Calculated properties

Within r²SCAN+rVV10, a shorted capacitor of polar (Pca21) HfO2 (001) between Ti-ended TiN(111) electrodes (8 cation planes thick, rock-salt TiN strained to fit the film, abrupt single-domain model, polarization counted from cubic fluorite, with 1 O added for each outermost cation at its top interface, polarized toward the top interface, planes counted from the interface that the polarization points away from) (remark: not checked against measurements) is found to have a local cation–anion polar displacement normal to the interface at cation plane 8 of 0.15 Å.